Computed values

* 4H-SiC in P63mc, O on C's site, 4H polytype, charge +1, Cs symmetry, atom: the defect's O, with 3 Si as neighbours: RPBE at r²SCAN's lattice highest local vibrational mode (LVM) frequency with only this atom allowed to move 430 cm-1